First-principles data

InGaZnO4 (amorphous, low density, 5.53 g/cm³), In atom (neighbours O at 2.14, 2.14, 2.17, 2.25, 2.28 and 2.47 Å; nearest metal Zn at 3.02 Å; 5.07 Å from the defect) at an O vacancy (charge +1; the missing O was bonded to 1 In and 2 Ga; nearest metals Ga at 1.7 Å, In at 2.2 Å, Ga at 2.5 Å, Zn at 3.0 Å and Ga at 3.5 Å) / HSE06 on r²SCAN geometries (remark: a learned potential made the glass; it may ionize in a larger cell; this form is never the stable one in HSE06) / integrated s spin density within the atom's PAW sphere 0.002 electrons / spin-up minus spin-down p occupancy of the atom's PAW sphere 0.001 electrons / d spin density integrated over the atom's PAW sphere 0.000 electrons